DFT results

Sc3MgIr2 (P4/mmm) was studied in r²SCAN, where its interband imaginary permittivity ε″ at 0.5 eV equals 49, its interband imaginary permittivity ε″ at 0.75 eV equals 35, its interband imaginary permittivity ε″ at 1 eV equals 39, its interband imaginary permittivity ε″ at 1.25 eV equals 42, its interband imaginary permittivity ε″ at 1.5 eV equals 25 and its interband imaginary permittivity ε″ at 2 eV equals 14.
Within HSE06, Ba3LaBiS6 (R-3c) is found to have a calculated E_g (direct) of 2.80 eV, a calculated E_gap with SO coupling of 2.56 eV and a calculated smallest direct gap including spin–orbit coupling (SOC) of 2.56 eV.
NiIr5S8 (F-43m) was studied in r²SCAN, where its ⟨q_Bader⟩(Ni) equals 0.50 e, its ⟨q_Bader⟩(Ir) equals 0.53 e and its ⟨q_Bader⟩(S) equals -0.40 e.
MgHf6Zr (Amm2) was studied in r²SCAN, where its calculated band-gap energy equals 0.00 eV.
Zr2N (R-3m) was studied in r²SCAN, where its interband imaginary permittivity ε″ at 0.5 eV equals 50, its interband imaginary permittivity ε″ at 0.75 eV equals 41, its interband imaginary permittivity ε″ at 1 eV equals 28, its interband imaginary permittivity ε″ at 1.25 eV equals 21, its interband imaginary permittivity ε″ at 1.5 eV equals 21 and its interband imaginary permittivity ε″ at 2 eV equals 17.
Within r²SCAN, Li3TbBi2 (P-3m1) (remark: metallic, and in good metals electrons carry most of the heat) is found to have a bulk modulus divided by modulus of rigidity of 1.30, a longitudinal speed of sound of 3.41 km s⁻¹, a v_t of 2.10 km s⁻¹, an average sound velocity of 2.32 km s⁻¹, a Θ_D of 244 K and a lower limit of lattice thermal conductivity of 0.53 W/(m·K).
Nb12In3Sn (Pmmm) was studied in r²SCAN, where its NN Nb–Nb separation equals 2.62 Å, its minimum niobium–indium bond distance d_min equals 2.96 Å and its minimum niobium–tin bond distance d_min equals 2.96 Å.
Within r²SCAN, Ca3Zn4 (Immm) is found to have a NN Zn–Zn separation of 2.50 Å and a minimum calcium–zinc bond distance d_min of 3.07 Å.
RbBi2Br7 (P-1) was studied in HSE06, where its calculated E_g (direct) equals 3.74 eV, its calculated E_gap with SO coupling equals 2.86 eV and its calculated smallest direct gap including spin–orbit coupling (SOC) equals 2.88 eV.
Y2MnIr3 (P63/mmc) was studied in r²SCAN, where its enthalpy of formation equals -0.81 eV atom⁻¹.
rhombohedral double perovskite La2NiMnO6 was studied in r2SCAN+U, where its n-type DOS effective mass equals 1.9 mₑ, its effective conduction band density of states (300 K) equals 6.3e+19 per cm³, its ΔE to next CB (same spin) equals 1.19 eV, its exchange splitting between the conduction band minima of the two spin channels equals 1.02 eV, its effective mass of a hole (m*_h) equals 0.93 mₑ and its hole density-of-states effective mass equals 2.5 mₑ.
Within r²SCAN, YMg14Al (Amm2) is found to have a shear modulus of elasticity of 18.3 GPa, a tensile modulus of 47.9 GPa, a ν of 0.31, a ρ_calc of 2.07 g/cm3, a B of 41.8 GPa and a universal anisotropy index (5G_V/G_R + K_V/K_R − 6) of 1.3.